Simulation summary

At the r2SCAN+D3(BJ)-ATM level, ScSb2Se3SBr in Cm (remark: doubtful: it includes the strain energy of another functional's geometry) shows a mixing energy relative to ScSb2S4Br and ScSb2Se4Br in the C2/m structure of -7.780 meV/atom.